Simulation summary

When AlGaTe3 [Cmc21] is calculated with rVV10, the average electron effective mass is 0.24 m0.
When AsSeF [P21/m, No. 11] is calculated with rVV10, the average electron effective mass is 0.25 m0.
We ran r²SCAN+D4 on In5AlP4As2 [P3m1] and found that its average electron effective mass is 0.07 m0.
We ran PBEsol on BaSO4 [Cmcm, No. 63] and found that its average electron effective mass is 0.50 m0.
We ran r²SCAN on YTaO4 [C2/m] and found that its average electron effective mass is 1.09 m0.
When GeAs4STe6 [P-3m1, No. 164] is calculated with rVV10, the average electron effective mass is 0.11 m0.
When YRbO2 [P63/mmc, No. 194] is calculated with LAK, the average electron effective mass is 0.63 m0.
We ran SOGGA11 on AgSrPO4 [Cmcm, No. 63] and found that its average electron effective mass is 0.50 m0.
When Pb3HgS2Te2 [Cm, No. 8] is calculated with r²SCAN (remark: doubtful: the gap is so narrow that the bands may be inverted), the average electron effective mass is 0.16 m0.
We ran PBEsol on B7NP6 [R3, No. 146] and found that its average electron effective mass is 0.32 m0.
We ran LDA on Cs4Ag2TaNbSe8 [F222] and found that its average electron effective mass is 2.62 m0.
We ran r²SCAN on Ga3Sr3Ge2SbO14 [P321, No. 150] and found that its average electron effective mass is 0.39 m0.